First-principles data

| Formula | System | Theory | Remark | Preferred charge state in the p-type limit (Fermi level at the GaN VBM) [e] | Stable charge state at the CBM of GaN [e] |
|---|---|---|---|---|---|
| oxygen vacancy near the SiO2/GaN(1-100) interface | layer: amorphous SiO2, distance from interface 2: 0.7 Å, bonded atoms: 1 Ga + 1 Si | DFT (r2SCAN) | one site in one model; shallow levels aren't counted | 2 | 0.00 |
| Ga vacancy near the interface of Al2O3 on GaN(0001) | GaN side of interface 1, the Ga-face (0001) of GaN facing Al2O3, 6.1 Å in, 4 N neighbours | DFT (r2SCAN) | one site in one model; shallow levels aren't counted; the defect moves or rebonds away from this site | 3 | -3 |
| H interstitial at Si3N4/polar GaN interfaces | 0.0 Å into the amorphous Si3N4 from interface 2, the N face, (000-1), of GaN against Si3N4, bonded to 1 N at charge +1, bonded to 1 N at charge -1 | hybrid DFT (HSE06) | one site in one model; shallow levels aren't counted; the defect moves or rebonds away from this site; the H stays a proton, with its electrons on the stack's own atoms | 1 | -1 |
| H_i near the interface of Al0.25Ga0.75N grown pseudomorphically on GaN(0001) | 5.0 Å into the Al0.25Ga0.75N from interface 1, the Ga face, (0001), of GaN against Al0.25Ga0.75N, bonded to 1 Ga + 1 N at charge +1, bonded to 1 Al + 2 Ga at charge -1 | DFT (r2SCAN) | one site in one model; shallow levels aren't counted | 1 | -1 |